Computed values

AuRb2Cl (space group R-3m), neutral Li at an interstitial site, 28 atoms per supercell; r²SCAN; calculated largest E_g near the Fermi energy: 2.956 eV; calculated gap between the highest occupied and lowest unoccupied levels: 0.000 eV
TaTl3S3Se (space group R3m); GGA-PBEsol; calculated largest E_g near the Fermi energy: 2.052 eV; calculated gap between the highest occupied and lowest unoccupied levels: 2.052 eV